Simulation summary

SrIrZn2 [R-3m] by SevenNet-0 (machine-learned potential) (remark: without LO-TO splitting) -> highest optical phonon frequency at Γ 164 cm⁻¹
MgY₂Rh₃ [P-3m1] by PET-OMat-S (machine-learned potential) (remark: without LO-TO splitting) -> highest optical phonon frequency at Γ 249 cm⁻¹
BaNb₂O₆ [Pbam] by MACE-MPA-0+D3(BJ) (machine-learned potential) (remark: without LO-TO splitting) -> highest optical phonon frequency at Γ 826 cm⁻¹
Hf₅Co₄Pd [P4/mmm] by PBEsol (remark: without LO-TO splitting) -> highest optical phonon frequency at Γ 178 cm⁻¹
Mn₂FeSn [F-43m] by PBEsol (remark: doubtful; without LO-TO splitting) -> highest optical phonon frequency at Γ 266 cm⁻¹
Sn3TeSe3 [P21/m] by PBEsol (remark: without LO-TO splitting) -> highest optical phonon frequency at Γ 194 cm⁻¹
VTaNbC3 [I4mm] by MACE-MPA-0 (machine-learned potential) (remark: without LO-TO splitting) -> highest optical phonon frequency at Γ 706 cm⁻¹
Ag₅Sn [C2/m] by PBEsol (remark: without LO-TO splitting) -> highest optical phonon frequency at Γ 166 cm⁻¹
FePt₃Cu₂ [Cmmm] by EAM (force field) (remark: without LO-TO splitting) -> highest optical phonon frequency at Γ 238 cm⁻¹
ScTiCo₂ [P4/mmm] by PBEsol (remark: without LO-TO splitting) -> highest optical phonon frequency at Γ 316 cm⁻¹
ThRh₂B₂C [I4/mmm] by MACE-MPA-0 (machine-learned potential) (remark: without LO-TO splitting) -> highest optical phonon frequency at Γ 1038 cm⁻¹
Co₄InO₈ [F-43m] by PBEsol (remark: without LO-TO splitting) -> highest optical phonon frequency at Γ 737 cm⁻¹
Ti₂In₃ [P4/m] by PET-OMat-S (machine-learned potential) (remark: without LO-TO splitting) -> highest optical phonon frequency at Γ 221 cm⁻¹
Nb₄Au [C2/m] by PET-MAD-S 1.6 (machine-learned potential) (remark: without LO-TO splitting) -> highest optical phonon frequency at Γ 213 cm⁻¹
Ta₆Ru₇ [R-3m] by PBEsol (remark: without LO-TO splitting) -> highest optical phonon frequency at Γ 298 cm⁻¹
SrRh₂SiAs [I4mm] by PBEsol (remark: without LO-TO splitting) -> highest optical phonon frequency at Γ 340 cm⁻¹